Computed values

ABC-type thermal ALD of Ir on Ir(111) (A = IrH(PF₃)₄, B = NH₃, C = H₂), doses: 10 Pa for 2 s then 100 Pa for 10 s then 100 Pa for 10 s, with 5 s purges
functional: a mean-field microkinetic model on optB88-vdW//rev-vdW-DF2 (worse than guessing on published processes)
remark: this model missed its lab check; no growth of Ir; that may be false, as this functional puts deposition too far uphill
net growth per cycle (GPC) of Ir at 200 °C: 0.080 atoms/nm²
net growth per cycle (GPC) of Ir at 300 °C: 0.058 atoms/nm²